Crystal & Symmetry & Theory & Resistivity from phonons at 300 K (in the basal plane) [μΩ cm] & Resistivity from phonons at 300 K (along c) [μΩ cm] & Electron-phonon coupling constant λ & Electrons' mean free path at 300 K [nm] \\
\hline
Li-Zn compound Li$_{3}$Zn & P6$_{3}$/mmc & r²SCAN & 18.86 & 14.96 & 0.558 & 7.011 \\